[PET-OMat-S (machine-learned potential)] rhombohedral MgHg3SeTe3 (R3m): polycrystalline shear modulus in the Voigt-Reuss-Hill approximation = 13.13 GPa, VRH Young's modulus = 34.98 GPa, second-order elastic constant C11 = 57.27 GPa, second-order elastic constant C12 = 26.38 GPa, second-order elastic constant C13 = 21.66 GPa, second-order elastic constant C33 = 58.58 GPa
[PBEsol] orthorhombic CaLaRhPt (Amm2): polycrystalline shear modulus in the Voigt-Reuss-Hill approximation = 27.74 GPa, VRH Young's modulus = 74.43 GPa, Voigt-Reuss-Hill Poisson ratio ν_VRH = 0.341, longitudinal sound velocity vl (polycrystalline) = 3.618 km s⁻¹, polycrystalline transverse sound velocity = 1.776 km s⁻¹, Debye temperature derived from elastic moduli = 210.3 K
[MACE-MPA-0 (machine-learned potential)] TiInSeS (R3m): polycrystalline shear modulus in the Voigt-Reuss-Hill approximation = 17.86 GPa, VRH Young's modulus = 46.21 GPa, second-order elastic constant C11 = 90.46 GPa, second-order elastic constant C12 = 21.93 GPa, second-order elastic constant C13 = 20.89 GPa, second-order elastic constant C33 = 45.21 GPa
[MACE-MPA-0 (machine-learned potential)] Ba2ScTaO6 (P4/mmm): polycrystalline shear modulus in the Voigt-Reuss-Hill approximation = 91.73 GPa, VRH Young's modulus = 227.0 GPa, second-order elastic constant C11 = 265.4 GPa, second-order elastic constant C12 = 75.10 GPa, second-order elastic constant C13 = 84.49 GPa, second-order elastic constant C33 = 278.2 GPa
[PET-OMAD-S (machine-learned potential)] rhombohedral MgGe2 (R-3m): polycrystalline shear modulus in the Voigt-Reuss-Hill approximation = 28.80 GPa, VRH Young's modulus = 73.54 GPa, second-order elastic constant C11 = 99.37 GPa, second-order elastic constant C12 = 30.15 GPa, second-order elastic constant C13 = 38.62 GPa, second-order elastic constant C33 = 81.08 GPa
[PBEsol] hexagonal tricalcium dinitride (P63/mmc): polycrystalline shear modulus in the Voigt-Reuss-Hill approximation = 31.26 GPa, VRH Young's modulus = 81.89 GPa, second-order elastic constant C11 = 115.2 GPa, second-order elastic constant C12 = 71.87 GPa, second-order elastic constant C13 = 43.14 GPa
[PET-OMat-S (machine-learned potential)] hexagonal Ti4SiC2S (P-6m2): polycrystalline shear modulus in the Voigt-Reuss-Hill approximation = 118.6 GPa, VRH Young's modulus = 289.1 GPa, second-order elastic constant C11 = 300.0 GPa, second-order elastic constant C12 = 91.39 GPa, second-order elastic constant C13 = 104.7 GPa, second-order elastic constant C33 = 343.5 GPa
[MACE-MPA-0+D3(BJ) (machine-learned potential)] monoclinic Sc3BiSe4Cl4 (Cm): polycrystalline shear modulus in the Voigt-Reuss-Hill approximation = 14.14 GPa, VRH Young's modulus = 35.95 GPa, maximum zone-centre phonon frequency ω_max of the modelled cell = 304.6 cm-1, formation energy referenced to the P63mc phases of BiSeCl and ScSeCl = 5.258 meV per atom, Voigt-Reuss-Hill Poisson ratio ν_VRH = 0.271
[PET-OMat-S (machine-learned potential)] cubic RuPdAs (F-43m): polycrystalline shear modulus in the Voigt-Reuss-Hill approximation = 72.83 GPa, VRH Young's modulus = 191.6 GPa, second-order elastic constant C11 = 313.9 GPa, second-order elastic constant C12 = 103.0 GPa, second-order elastic constant C44 = 56.65 GPa, Voigt-Reuss-Hill Poisson ratio ν_VRH = 0.316
[SevenNet-0 (machine-learned potential)] cubic MgHfIrAl (F-43m): polycrystalline shear modulus in the Voigt-Reuss-Hill approximation = 14.96 GPa, VRH Young's modulus = 43.23 GPa, second-order elastic constant C11 = 140.1 GPa, second-order elastic constant C12 = 127.6 GPa, second-order elastic constant C44 = 26.49 GPa, Voigt-Reuss-Hill Poisson ratio ν_VRH = 0.445
[MACE-MPA-0 (machine-learned potential)] tetragonal Cd4HgO5 (I4/m): polycrystalline shear modulus in the Voigt-Reuss-Hill approximation = 32.71 GPa, VRH Young's modulus = 89.91 GPa, second-order elastic constant C11 = 151.6 GPa, second-order elastic constant C12 = 93.37 GPa, second-order elastic constant C13 = 103.9 GPa, second-order elastic constant C33 = 171.9 GPa
[SevenNet-l3i5 (machine-learned potential)] rhombohedral K3TeO3F3 (R3): polycrystalline shear modulus in the Voigt-Reuss-Hill approximation = 14.99 GPa, VRH Young's modulus = 38.63 GPa, second-order elastic constant C11 = 56.22 GPa, second-order elastic constant C12 = 26.13 GPa, second-order elastic constant C13 = 20.83 GPa, second-order elastic constant C33 = 35.50 GPa
[MACE-MPA-0 (machine-learned potential)] tetragonal ZnSc4Zr (P4/mmm): polycrystalline shear modulus in the Voigt-Reuss-Hill approximation = 32.88 GPa, VRH Young's modulus = 81.84 GPa, second-order elastic constant C11 = 102.8 GPa, second-order elastic constant C12 = 11.76 GPa, second-order elastic constant C13 = 44.61 GPa, second-order elastic constant C33 = 73.12 GPa
[SevenNet-l3i5 (machine-learned potential)] MnNbVO6 (P1): polycrystalline shear modulus in the Voigt-Reuss-Hill approximation = 20.92 GPa, VRH Young's modulus = 51.33 GPa, Voigt-Reuss-Hill Poisson ratio ν_VRH = 0.227, longitudinal sound velocity vl (polycrystalline) = 4.026 km s⁻¹, polycrystalline transverse sound velocity = 2.393 km s⁻¹, Debye temperature derived from elastic moduli = 320.7 K
[r2SCAN] InAlSb2 (Pmm2): polycrystalline shear modulus in the Voigt-Reuss-Hill approximation = 27.11 GPa, VRH Young's modulus = 68.85 GPa, Voigt-Reuss-Hill Poisson ratio ν_VRH = 0.270, Vickers hardness predicted by an empirical model = 4.093 GPa, longitudinal sound velocity vl (polycrystalline) = 4.163 km s⁻¹
[SevenNet-0+D3(BJ) (machine-learned potential)] TiAs2O6Cl2 (P-3): polycrystalline shear modulus in the Voigt-Reuss-Hill approximation = 12.55 GPa, VRH Young's modulus = 28.62 GPa, second-order elastic constant C11 = 51.27 GPa, second-order elastic constant C12 = 1.12 GPa, second-order elastic constant C13 = 5.03 GPa, second-order elastic constant C33 = 13.66 GPa